{"compound": "Se", "space_group": "C2/m", "system": "at 2 GPa", "method": "PBE+D3", "mean Fermi velocity ⟨v_F⟩ [10⁵ m/s]": 6.406}